First-principles data

Compound  Symmetry  Case  Theory  Remark  Result  experiment
hexagonal Fe2Ni7  P-62m, hexagonal  -  GGA-PBEsol  -  net magnetic moment 1.05 μB per atom  -
tetragonal CrRh4CuAl2  P4/mmm, tetragonal  -  SevenNet-l3i5 (machine-learned potential)  -  bulk modulus 214 GPa  -
D03 Fe3Si  -  no spin  GGA-PBEsol  -  lattice constant a 5.495 Å; density 7.831 g/cm³; mean distance to the nearest neighbour 2.379 Å  Fe3Si (Fm-3m): a = 5.64 Å, density 7.191 g/cm³ (single crystal, 293 K)
hexagonal Pd3C  P6322, hexagonal  -  HSE  -  computed band gap 0.00 eV  -
TaMoIr2Co4  Cmmm  +1.5% uniaxial strain along [001]  GGA-PBEsol  -  longest distance from Co to its first shell of neighbours 2.631 Å; mean transverse strain -0.484 %  -
hexagonal HfW2AlC2  P63/mmc, hexagonal  -  GGA-PBEsol  -  volume 12.7 Å³ per atom  -
tetragonal AgAlGeS4  I-4, tetragonal  -1% uniaxial strain along [001]  GGA-PBEsol  -  hole mass (harmonic mean over directions) 1.179 m_e; median energy of the optical transitions 5.504 eV; energy relative to the unstrained cell 0.176 meV/atom; uniaxial stress, positive in tension -0.242 GPa  -
tetragonal FePt2Rh  I-4m2, tetragonal  -  GGA-PBEsol  -  computed band gap 0.00 eV  -
tetragonal Pb2BiTaO6  P4/mmm, tetragonal  at 8 GPa  r²SCAN  -  computed band gap 0.00 eV  -
hexagonal Mg7Li  P-6m2, hexagonal  -  LAK  -  volume 21.9 Å³ per atom  -
trigonal Hf2TaSe3Te3  P3m1, trigonal  -  rev-vdW-DF2  -  volume 26.1 Å³ per atom  -
DyFe3B2  P6/mmm  -  PBEsol+SOC  -  largest spin moment on one atom 4.601 μB; largest orbital moment on one atom, in size 2.317 μB  -
hexagonal CaCu3Si2  P63/mmc, hexagonal  -  BEEF-vdW  doubtful: it includes the strain energy of another functional's geometry  formation energy -0.19 eV per atom  -
tetragonal FeCo2PtN  P4/mmm, tetragonal  -  GGA-PBEsol  -  volume 10.7 Å³ per atom  -
Ti  P6/mmm  +1.2% shear strain between [11-20] and [1-100]  GGA-PBEsol  -  density of states within about 0.2 eV of the Fermi level 0.998 states/eV per atom; mean Fermi velocity 2.274 10⁵ m/s; energy relative to the unstrained cell 0.436 meV/atom; shear stress 0.694 GPa  -
scheelite CaWO4  -  +6.75% shear strain between [110] and [001]  r²SCAN  -  mean distance to the nearest neighbour 1.894 Å; shortest distance from O to its first shell of neighbours 1.794 Å; longest distance from O to its first shell of neighbours 1.804 Å  -
orthorhombic In2AlBAs4  Amm2, orthorhombic  -  r²SCAN  -  reflectance at 589 nm 34.85 %; refractive index at 589 nm 3.724; extinction coefficient at 589 nm 0.740; refractive index at 193 nm 1.251; extinction coefficient at 193 nm 2.552  -
rhombohedral PtNiPb2O6  R3, rhombohedral  -  PBEsol+DMFT  -  largest lasting moment of a d shell in the paramagnet 1.826 μB; largest instantaneous moment of a d shell 1.883 μB  -
orthorhombic Mg4Sn3S7  Imm2, orthorhombic  at 2 GPa  r2SCANh  -  computed smallest direct gap 1.178 eV  -
trigonal BaMgCu2P2  P-3m1, trigonal  +3% biaxial strain in the (10-10) plane  DFT-LDA  -  density of states within about 0.2 eV of the Fermi level 0.137 states/eV per atom  -
AmOBr  -  sheet, +2.25% biaxial strain in its plane  GGA-PBEsol  doubtful  density of states within about 0.2 eV of the Fermi level 1.657 states/eV per atom; spin polarisation near the Fermi level 100 %  -
orthorhombic AlGaB4  Fmm2, orthorhombic  -  SevenNet-l3i5 (machine-learned potential)  -  volume 9.6 Å³ per atom  -
trigonal HfPt2S2Se4  P3m1, trigonal  -  vdW-DF2  -  formation energy -0.76 eV per atom  -
FePd2Ni5  I4/mmm  -  AM05  -  net magnetic moment 0.82 μB per atom  -
Hf4FeIr3  I4/mmm  -  GGA-PBEsol  -  elastic constant C44 72.23 GPa; largest spin moment on one atom 1.417 μB  -
monoclinic Cr2ZrTiN4  C2/m, monoclinic  spins up-up-down  r²SCAN  -  density of states within about 0.4 eV of the Fermi level 0.456 states/eV per atom; spin polarisation near the Fermi level -20.02 %; largest spin moment on one atom 2.694 μB; energy relative to the parallel start 217.2 meV per Cr atom  -
monoclinic H8Ni3P2O12  P21/c, monoclinic  -  GGA-PBEsol  -  net magnetic moment 0.24 μB per atom  -
rhombohedral AlAgF6  R-3, rhombohedral  -  TM  doubtful: it includes the strain energy of another functional's geometry  formation energy -2.23 eV per atom  -
hexagonal In2Bi3Sb  P-6m2, hexagonal  -1.5% uniaxial strain along [0001]  r²SCAN  doubtful: the k-mesh, or the interpolation on it, may be too coarse  volume 30.2 Å³ per atom  -
orthorhombic ZrGeO4  Cmmm, orthorhombic  -  DFT-LDA  -  mean electron effective mass 0.38 electron masses  -
PbVS3  Cmc21  on the lattice of BaVS3  GGA-PBEsol  -  mean distance to the nearest neighbour 2.377 Å; mean distance from the Pb site to its 12 nearest neighbours 3.359 Å  -
orthorhombic TaAl2O4  Imma, orthorhombic  -  r²SCAN  -  density of states within about 0.4 eV of the Fermi level 0.391 states/eV per atom  -